Calculated properties

compound  symmetry  functional  result
Pd8Au2B  Imm2, #44  DFT-r2SCAN  unscreened Drude ħω_p 4.00 eV; lowest principal unscreened plasma frequency 3.33 eV; LSPR quality factor −ε′/ε″ (λ = 633 nm) 0.32; solar-weighted absorptance of an optically thick sample 35 %; visible light transmission (VLT) through a 10 nm film 24 %; bandwidth of hyperbolic dispersion 0.00 eV
HfNbSi  I4/mmm, #139  DFT-r2SCAN  unscreened Drude ħω_p 4.57 eV; lowest principal unscreened plasma frequency 3.88 eV; energy of the lowest plasmon mode 18.45 eV; solar-weighted absorptance of an optically thick sample 42 %; visible light transmission (VLT) through a 10 nm film 19 %; bandwidth of hyperbolic dispersion 0.00 eV
TiVAg  I4/mmm, #139  DFT-r2SCAN  unscreened Drude ħω_p 3.80 eV; lowest principal unscreened plasma frequency 3.39 eV; energy of the lowest plasmon mode 10.56 eV; LSPR quality factor −ε′/ε″ (λ = 633 nm) 0.08; solar-weighted absorptance of an optically thick sample 38 %; visible light transmission (VLT) through a 10 nm film 17 %
La4Sn5Ge2  P2/m  DFT-r2SCAN  unscreened Drude ħω_p 3.18 eV; lowest principal unscreened plasma frequency 2.59 eV; energy of the lowest plasmon mode 12.98 eV; LSPR quality factor −ε′/ε″ (λ = 633 nm) 0.14; solar-weighted absorptance of an optically thick sample 41 %; visible light transmission (VLT) through a 10 nm film 26 %
Ti2AuAl  P4/mmm, #123  DFT-r2SCAN  unscreened Drude ħω_p 4.71 eV; lowest principal unscreened plasma frequency 3.71 eV; energy of the lowest plasmon mode 15.42 eV; LSPR quality factor −ε′/ε″ (λ = 633 nm) 0.10; solar-weighted absorptance of an optically thick sample 44 %; visible light transmission (VLT) through a 10 nm film 33 %
Au4In3Sn  I4/mmm, #139  DFT-r2SCAN  unscreened Drude ħω_p 8.49 eV; energy of the lowest plasmon mode 9.76 eV; LSPR quality factor −ε′/ε″ (λ = 633 nm) 1.4; solar-weighted absorptance of an optically thick sample 15 %; visible light transmission (VLT) through a 10 nm film 17 %; bandwidth of hyperbolic dispersion 0.00 eV
YRu4Sn6  I-42m, #121  DFT-r2SCAN  unscreened Drude ħω_p 1.41 eV; energy of the lowest plasmon mode 16.03 eV; solar-weighted absorptance of an optically thick sample 53 %; visible light transmission (VLT) through a 10 nm film 25 %; bandwidth of hyperbolic dispersion 0.00 eV; mean interband ε″ (800–2500 nm) 16
La2Ge2Se  R-3m, #166  r2SCAN+rVV10  unscreened Drude ħω_p 3.75 eV; lowest principal unscreened plasma frequency 1.88 eV; energy of the lowest plasmon mode 13.28 eV; LSPR quality factor −ε′/ε″ (λ = 633 nm) 0.54; solar-weighted absorptance of an optically thick sample 45 %; visible light transmission (VLT) through a 10 nm film 41 %
Ti2Ta2Rh  I4/mmm, #139  DFT-r2SCAN  unscreened Drude ħω_p 5.33 eV; lowest principal unscreened plasma frequency 2.95 eV; energy of the lowest plasmon mode 13.49 eV; LSPR quality factor −ε′/ε″ (λ = 633 nm) 0.33; solar-weighted absorptance of an optically thick sample 35 %; visible light transmission (VLT) through a 10 nm film 22 %
Mg3Ni2Ga  Fd-3m, #227  DFT-r2SCAN  unscreened Drude ħω_p 4.26 eV; LSPR quality factor −ε′/ε″ (λ = 633 nm) 0.49; solar-weighted absorptance of an optically thick sample 34 %; visible light transmission (VLT) through a 10 nm film 20 %; mean interband ε″ (800–2500 nm) 31
Sr2Pt3ZnSn4  P-4m2, #115  DFT-r2SCAN  unscreened Drude ħω_p 4.89 eV; lowest principal unscreened plasma frequency 3.92 eV; energy of the lowest plasmon mode 12.32 eV; LSPR quality factor −ε′/ε″ (λ = 633 nm) 0.36; solar-weighted absorptance of an optically thick sample 38 %; visible light transmission (VLT) through a 10 nm film 31 %
HgNi2S3  P-3m1, #164  DFT-r2SCAN  unscreened Drude ħω_p 2.42 eV; lowest principal unscreened plasma frequency 2.17 eV; energy of the lowest plasmon mode 19.32 eV; solar-weighted absorptance of an optically thick sample 50 %; visible light transmission (VLT) through a 10 nm film 26 %; bandwidth of hyperbolic dispersion 0.00 eV